{"formula": "amorphous SiO2 with 4.1 OH per nm²", "case": "reaction O-H* + O-Y(MeCp)2* → (O)2Y(MeCp)* + MeCpH (later ligand exchange; following O-H* + Y(MeCp)3 → O-Y(MeCp)2* + MeCpH; the grafted Y is bonded to one O and one OH of the surface), 1.45 nm² cell", "xc": "HSE06-D3(BJ)//r2SCAN+rVV10", "remark": "r2SCAN+rVV10 missed its lab check on barriers; one patch of a glass that a learned potential made", "highest minimum-to-saddle barrier [eV]": 0.83, "reverse barrier from the adsorbed products [eV]": 0.71}